Calculated properties

Calculations on the (100) face of tetragonal Fr2MoOCl5 (I4mm, tetragonal) (slab thickness = 7.3 Å) with HSE06 yield a specific surface energy of 0.08 J/m^2.
With vdW-DF2, we obtain for a Zn-for-In substitution (site 2 of 4) in orthorhombic ordered BaIn2.5Ga1.5 (C222, orthorhombic) (sublattice concentration 1/15) a density of states within about 0.4 eV of the Fermi energy of 0.320 states/eV per atom.
With r2SCAN, we obtain for the (11-20) face of trigonal Co2NiAl3 (P3m1, trigonal) (slab thickness = 5.4 Å) a density of states within about 0.2 eV of the Fermi energy of 0.558 states/eV per atom, a DOS spin polarization near EF of -21.60 % and a maximum atom-resolved spin moment of 1.983 Bohr magnetons.
With AK13, we obtain for a neutral Se monovacancy (next to 2 Ac, 3 Na and 1 Y) in monoclinic Na2AcYSe4 (P2/m, monoclinic) (32-atom supercell) (remark: doubtful: the run may have ended in a false, metastable or unconverged electronic or spin state) a maximum atom-resolved spin moment of 0.004 Bohr magnetons.
Calculations on monoclinic MoReS2Te2 (Cm, monoclinic) with HSE06+D3(BJ) yield a theoretical band gap of 0.00 eV.
Calculations on a neutral Li monovacancy in tetragonal Li4NpO5 (I4/m, tetragonal) (30-atom supercell) with EV93 yield a theoretical largest eigenvalue gap in the neighborhood of the Fermi level of 0.932 eV and a theoretical energy gap between occupied and unoccupied states of 0.000 eV.
With r2SCAN, we obtain for the (100) face of orthorhombic LaSe2 (Immm, orthorhombic) (slab thickness = 4.3 Å) a specific surface energy of 0.55 J/m^2.
With r2SCAN+D3(BJ), we obtain for monoclinic VPt3SSe7 (Pm, monoclinic) a unit cell dimension a of 6.402 Å, a unit-cell parameter b of 3.657 Å and a unit-cell parameter c of 10.45 Å.